* InF₃(011̄2) slab, ligand transfer F* + Al(C2H5)3 → C2H5* + AlF(C2H5)2, which hands C2H5 to a top In atom (originally bonded to 6 F), cell area 1.17 nm²: HSE06-D3(BJ)//r2SCAN+rVV10 (remark: not checked against measurements) initial-state adsorption energy E_ads (negative values indicate binding) -2.29 eV, energy change of reaction, separated reactants to products after desorption -0.66 eV, ΔE from separated reactants to adsorbed products, prior to desorption -2.26 eV, E_des(product) 1.60 eV, energy of reaction from isolated reactants to desorbed products, with the surface in its most stable structure found -0.74 eV
* InAl3P4 [P-43m], Mo on Al's site, an ordered alloy: HSE06 zero-phonon line for hole capture in charge state 0 1.20 eV, structural relaxation energy after a defect of charge 0 captures a hole 0.23 eV, average phonon energy ⟨ħω⟩ for hole trapping at a defect of charge 0 39 meV, HR factor S, lower limit (h⁺ capture, charge state 0) 6.0, classical barrier height E_b for nonradiative h⁺ capture at q = 0 1.02 eV, luminescence peak if a centre of charge 0 captures a hole radiatively 0.97 eV
* 1.3×10²¹ cm⁻³ Cd-doped SiC (polytype 4H, P63mc, Si-site dopant fraction 2.78%), r2SCAN cell dimensions of the dopant-free crystal, periodic neutral dopants, h site 4-fold coordinated by C, local point group 3m, spin-orbit effects excluded: HSE06 on r2SCAN geometries (remark: not checked against measurements; another form is close in energy, and other methods may prefer it; the valence band edge is ill-defined) theoretical second-lowest minority-spin impurity band in the forbidden gap, mean energy relative to the valence band edge 1.01 eV, theoretical E_min − E_VBM of the second-lowest minority-spin in-gap impurity band 0.83 eV, theoretical upper edge of the second-lowest minority-spin in-gap impurity band relative to the VBM 1.45 eV, occupation of the second-lowest minority-spin in-gap impurity band 1 %, localisation on Cd of the second-lowest minority-spin in-gap impurity band 20 %, proportion of the second-lowest in-gap impurity band localised on the neighbours of Cd (minority spin) 41 %
* interstitial N atom beneath the θ-CuAl₂(001) surface with Al termination, 9.6 N/nm² adlayer (7 per cell), weakest-bound atom placed in its most stable position 2.15 to 5 Å beneath the surface, all others adsorbed: RPBE on rescaled rev-vdW-DF2 geometries (remark: the same calculation in rev-vdW-DF2 missed its lab check on pure metals; the layer reconstructs the surface, and other reconstructions may be lower; a whole plane shifted sideways, so it may depend on the slab's size; metastable, as a structure with another adatom moved lies lower; reference state: metastable, as a structure with another adatom moved lies lower) relative energy (on-surface nitrogen taken as zero) -0.37 eV
* clean Pt(111) single-crystal surface, ordered monolayer of the sulfonic acid C10H5F17O3S (R-SO3H → RSO3* + ½ H2, R = 1H,1H,2H,2H-perfluorodecyl), areal density 3.75 nm⁻², 1-molecule supercell: r2SCAN+rVV10 on rev-vdW-DF2 geometries (remark: not checked against measurements; includes a rearrangement of the surface) monolayer formation energy per molecule from the uncoated substrate and the vapor (negative values favorable) -1.67 eV
* Si₂H₆ on Si-terminated TaSi₂(101̄2) with 7.9 preadsorbed CH₃O per nm², A = 1.53 nm²: RPBE//rev-vdW-DF2 (remark: the same calculation in rev-vdW-DF2 missed its lab check on clean surfaces; the surface itself rearranges; the layer rearranges into a lower form than its reference; an adsorbed state may be short-lived; it may split as it lands; the layer has a lower arrangement that the search missed; the search may have missed a lower arrangement of the layer; may include a further rebuilding of the surface) adsorption energy, with more negative values meaning stronger binding 0.17 eV
* a-SiO₂ with a low mass density, reaction Si-O + H2 → Si-H + H-O of one molecule with one Si-O bond, one site chosen for a low-lying TS, d(Si–O) = 1.63 Å, ∠Si–O–Si = 125°, 4 O on the attacked Si, 2 Si on the leaving O: rev-vdW-DF2 on r2SCAN+rVV10 geometries (remark: the same calculation in r2SCAN+rVV10 missed its lab check on reaction energies; the glass is a bond-switching model) reaction energy ΔE referenced to the isolated molecule and the bare glass, negative if favorable 0.83 eV
* a-InGaO (In:Ga = 1:2), O atom (of a hydroxyl; neighbours Ga at 1.90 Å (which has 3 O), Ga at 1.94 Å (5 O); H at 0.973 Å; 0.97 Å from the defect) at interstitial H (charge -1; as a hydroxyl; nearest metals Ga at 2.5 Å, Ga at 2.6 Å, In at 2.8 Å, In at 3.0 Å and In at 3.1 Å): LAK on r2SCAN geometries (remark: such values missed their lab check; a learned potential made the glass; metals trap two of the electrons, and in HSE06 such forms are almost never as stable as charge +1; includes a lasting rearrangement of the glass; the sign means little, as η is near 1) ¹⁷O QCC (C_Q) -7.07 MHz, quadrupolar asymmetry parameter η_Q 0.93
* dissociation of adsorbed HCOOH into COOH* and H* on Rh(211) bearing 1.7 hexafluoroacetylacetonate per nm², 1.78 nm² cell, hfac: hexafluoroacetylacetonate: rev-vdW-DF2 (remark: this method missed its lab check on clean surfaces' barriers; the layer has a lower arrangement that the search missed; the search may have missed a lower arrangement of the layer; any barrier to entering the layer is left out; the saddle is mainly another motion than the bond's breaking) transition-state energy relative to the gas-phase reactant -0.65 eV
* gaseous Ta(OH)4, name: tetrahydroxotantalum: binary-encounter-Bethe (BEB) theory on G0W0 levels//ωB97X-D3(BJ) (remark: not checked against measurements) σ_ion (total, electron impact, 8 eV) 0.192 Å², σ_ion (total, electron impact, 10 eV) 0.470 Å², σ_ion (total, electron impact, 12 eV) 0.786 Å², σ_ion (total, electron impact, 15 eV) 2.27 Å², σ_ion (total, electron impact, 20 eV) 5.00 Å², σ_ion (total, electron impact, 30 eV) 8.86 Å²
* the aqueous oxidation of the Ge-Ge bond of Ge(GeH3)(OH)2-GeH3 (a cluster model of germanium) by peracetic acid, 3 further explicit waters, etchant at 1 mol/L, multistep oxidation: LC-ωPBE-D3(BJ)/SMD//B3LYP-D4 (remark: this method missed its lab check; B3LYP-D4 and ωB97M-V disagree, so the saddle may be misplaced; ωB97M-V's barriers for Ge and SiGe are far above those from measured etch rates) base-10 logarithm of the per-bond Eyring rate in s⁻¹ at 25 °C and an etchant concentration of 1 mol L⁻¹ -9.4
* copper [Fm3̄m], self-supporting film (orientation (110), thickness 1.14 nm), thickness: 9 atomic layers, top-side adsorbate: ordered H at 5.5 atoms/nm², temperature: 300 K, transport direction: [001]: RPBE on rescaled r2SCAN geometries (remark: not checked against measurements) ballistic Landauer conductance per width 10.7 G₀/nm, area-normalized ballistic conductance 0.707 ×10¹⁵ S/m², ballistic conductance per unit area relative to bulk 0.673, fraction of bulk conductivity at the same constant scattering time 0.503, ballistic conductance ratio G/G_clean (same crystallographic direction) 0.791
* thermal IrSi ALD on IrSi(011) (Si termination, b < a < c) with Ir(CH₂CHCH₂)(CO)₃ precursor followed by SiH₃Cl co-reactant, doses: 10 Pa for 2 s then 100 Pa for 10 s, with 5 s purges: a mean-field microkinetic model on RPBE//rev-vdW-DF2 (worse than guessing on published processes) (remark: this model missed its lab check; growth from the precursor alone may be false; the model has no sink for the precursor's carbon, so any that stays limits growth; some by-products' volatility is assumed; no growth of IrSi; that may be false, as this functional puts deposition too far uphill) net Ir growth per cycle at 100 °C 0.00 atoms/nm², net Si growth per cycle at 100 °C 0.00 atoms/nm²
* conversion of one adsorbed N₂H₄ to 2 adsorbed NH₂ species on the ruthenium (0001) surface precovered by CH₂CHCHCH₂ at an areal density of 2.0 per nm², A = 1.02 nm²: optB88-vdW//rev-vdW-DF2 (remark: the same calculation in rev-vdW-DF2 missed its lab check on clean surfaces' barriers) activation barrier relative to the adsorbed reactant 0.32 eV, E_a,rev (from separately adsorbed products) 2.23 eV, transition-state destabilization relative to the clean surface, both energies referenced to the gas (positive = less stable) 0.54 eV
* F-43m AlP host with selenium incorporated at 1.56% of the phosphorus lattice positions (3.8×10²⁰ cm⁻³), regularly spaced neutral dopants, constrained to the pristine r2SCAN cell: r2SCAN (remark: not checked against measurements) change in the Fermi level's height above the CBM on including SOC (rigid bands of the undoped host filled with as many electrons) 0.000 eV
* non-crystalline In–Ga–Zn oxide with [In]:[Ga]:[Zn] = 1:1:4, O atom (bonded to 1 In, 1 Ga and 2 Zn; 3.19 Å from the defect) at interstitial H (charge +1; as a hydroxyl; nearest metals Zn at 2.4 Å, Zn at 2.5 Å, Zn at 2.5 Å, Zn at 2.7 Å and In at 3.2 Å): HSE06 on r2SCAN geometries (remark: such values missed their lab check; a learned potential made the glass) ¹⁷O QCC (C_Q) -2.75 MHz
* non-crystalline In–Ga–Zn oxide with [In]:[Ga]:[Zn] = 5:1:6, O atom (bonded to 2 In and 1 Zn; 2.94 Å from the defect) at an O vacancy (charge 0; the missing O was bonded to 2 In and 1 Ga; nearest metals In at 1.6 Å, Ga at 1.7 Å, In at 2.4 Å, Zn at 3.3 Å and In at 3.6 Å): LAK on r2SCAN geometries (remark: such values missed their lab check; a learned potential made the glass; it may ionize in a larger cell) ¹⁷O QCC (C_Q) 3.95 MHz
* Al₃Ir [P6₃/mmc], freestanding 0.98-nm-diameter nanowire oriented along the [0001] direction, 38 atoms per unit cell, composition Al₂₈Ir₁₀: r2SCAN (remark: this method missed its lab check on elements' work functions; partly reconstructed from the ideal cut; magnetic here, unlike the bulk, perhaps spuriously) Φ 4.42 eV
* hydroxylated hexagonal La₂O₃(0001) (10.0 OH/nm²), surface O atom (bonded to 2 H and 2 La; donating an H bond to O; 0.2 Å below the adsorbate-free surface's top heavy atom) beside reacted Cl2 (split into 2 × Cl (on La)), coverage 0.83 × 10¹⁴ cm⁻²: r2SCAN ΔSCF on r2SCAN+rVV10 geometries (remark: its lab check passed, but had no case like this; one of several forms of this termination; the surface is metastable, as it has a lower form; the substrate's O line converged slowly; other products may be lower) O 1s XPS shift due to initial-state effects, measured from the substrate's own peak 2.78 eV
* wurtzite-phase Al₀.₆₇Sc₀.₃₃N (0001) layer between two grounded Ti-terminated TiN (111) contacts, 8 cation planes thick, ordered alloy with zigzag chains of the rarer cation, rock-salt TiN strained to fit the film, abrupt single-domain model, polarized from bottom to top, with one added H atom in the layer of cation plane 6 from the bottom, one per 55 Å², neutral cell, planes counted from the interface that the polarization points away from: r2SCAN+rVV10 (remark: not checked against measurements; the electrode is strained by up to 5.6%) out-of-plane component of the cation–anion relative polar displacement for cation layer 7 0.59 Å, out-of-plane component of the cation–anion relative polar displacement for cation layer 8 0.63 Å
* HF attack on Si(OH)₃-OH in water with cleavage of the Si-O bond, 4 added explicit waters, c(etchant) = 1 mol/L, along the associative path: ωB97M-V/SMD//B3LYP-D4 (remark: this method missed its lab check; the change with temperature is unreliable) Gibbs free energy barrier at 80 °C (largest rise from the reactants or any preceding minimum) 72.1 kJ mol⁻¹, base-10 logarithm of the per-bond Eyring rate in s⁻¹ at 80 °C and an etchant concentration of 1 mol L⁻¹ 2.2
* GaN capped with Si₃N₄ on its polar surfaces, N atom (bonded to 3 Si at 1.70 to 1.85 Å; 1.9 Å from the defect's centre; 3.6 Å into the amorphous Si3N4 from the interface at the N face (000-1) of GaN) at a Si dangling bond (backed by three N) (charge -1; 5.2 Å into the amorphous Si3N4 from the interface at the N face (000-1) of GaN) in a stack: HSE06 ΔSCF (remark: atoms' shifts narrowly missed their lab check; one small model of the interface; includes this model's interface dipole) N 1s binding energy shift referenced to the average in the interior of defect-free GaN -1.37 eV
* amorphous Si₃N₄ with 4.3 NH₂/nm² and 4.3 NH/nm², band of the symmetric N-H stretch of hydrogen-bonded NH2 bonded to Si (one mode per cell) at the reacting site after the step N-H* + SiMe3(NMe2) → N-SiMe3* + HNMe2, simulation cell of 1.2 nm²: PBEsol (remark: such values missed their lab check in r2SCAN+rVV10; one small patch, and a learned potential made the glass; the product may have lower forms) band position (harmonic approximation) 3252 1/cm
* monoclinic hafnium dioxide, W_Hf-V_O associate, O site, CN = 3 (Hf), d_avg = 2.08 Å, M = 2 μB (q = -2), 1 μB (q = -3): HISS (remark: the spin is unsure; the host also self-traps holes; such values missed their lab check) vertical PL energy, valence band hole captured by the defect at q = -3 4.98 eV
* interstitial H near the interface of SiO2 on 4H-SiC(1-100), 1.8 Å into the amorphous SiO2 from interface 2, bonded to 1 O at charge +1, bonded to 1 O at charge -1: HISS (remark: one site in one model; involves a charge that breaks a bond of the interface's own; the H stays a proton, with its electrons on the stack's own atoms; the same calculation in HSE06 missed its lab check) +1/0 trap level above the valence band edge of 4H-SiC 1.12 eV, 0/-1 trap level above the valence band edge of 4H-SiC 1.98 eV
* V-substituted 3C-SiC (F-43m) at a doping level of 1.5×10²¹ atoms/cm³ (3.12% of C lattice positions), ordered doping, neutral 3m-symmetry centers, lattice parameters constrained to undoped r2SCAN values, excluding spin-orbit coupling: TASK on r2SCAN geometries (remark: not checked against measurements; the valence band edge is ill-defined) ΔE_VBM (doped − undoped, lowest sublevel, maj. spin) -0.360 eV, spectral weight (SW) of the lowest-energy majority-spin level arising from VBM splitting 36 %, majority-spin VB edge shift (doped − undoped), second-lowest split level -0.310 eV, spectral weight of the second-lowest majority-spin level derived from the valence-band edge 26 %, doping-induced shift of the third-lowest split valence-band-edge level (majority spin) 0.453 eV, percentage spectral weight of the third-lowest split VBM level, majority-spin channel 25 %
* forward reaction of the aqueous equilibrium Si(NH₂)₃(NHSi(OH)₃) + H₂O ⇌ Si(NH₂)₄ + Si(OH)₄, undissociated species, c = 1 mol/L, pure H2O as implicit solvent only: PBE0-D3(BJ)/SMD//B3LYP-D4 (remark: checked against only a few measurements) change in Gibbs energy on reaction at 25 °C -25.2 kJ mol⁻¹
* O vacancy in the vicinity of the a-SiO₂/a-Y₂O₃ interface, 3.0 Å from interface 1 in a-SiO₂, coordinated by 2 Si: TASK (remark: one site in one model; shallow levels aren't counted; a nearby site is lower; a lower state of another sort isn't counted; includes a wider rearrangement of the stack) stable charge state at the a-Y₂O₃ VBM 2 e, q(E_F = E_CBM), a-Y₂O₃ 0.00 e
* monoclinic ZrO2 [P21/c], F on O's site next to F on O's site, charge +1, spin 1/2, on the O site with 3 Zr at a mean 2.09 Å and the O site with 3 Zr at a mean 2.09 Å, about C1 symmetry, nucleus: Zr with 5 O at 2.11 to 2.20 Å and 2 F at 2.21 Å, with the most spin: PBEsol on HSE06 geometries (remark: not checked against measurements) ⁹¹Zr quadrupole coupling constant C_Q -34.6 MHz
* Si(100)-(2×1) with OH- and H-capped dimer ends, the OH ends all on one side of the row, one impact of a neutral 25 eV Ar atom, incident along the normal, aimed at a point 0.1 Å from the highest Si atom, on a line that passes 0.97 Å from H 2.0 Å above the top and 0.73 Å from O 1.5 Å above the top, slab at 0 K, at the moment of the greatest force on the projectile: r2SCAN molecular dynamics (remark: the total energy wasn't well conserved; one trajectory, not a mean) kinetic energy of the projectile 13.80 eV
* α-germanium(II) telluride [R3m], Alᵢ center: r2SCAN+rVV10 with HSE06 band edges (remark: a charge may not be stable; a lower state may be missing; this method missed its lab check) highest thermodynamically stable charge state 3 e
* amorphous In₂O₃, O atom (bonded to 4 In at 2.10 to 2.19 Å), quenched structure 7, no defects: r2SCAN with semicore states (remark: such values missed their lab check; a learned potential made the glass) ¹⁷O QCC (C_Q) -1.58 MHz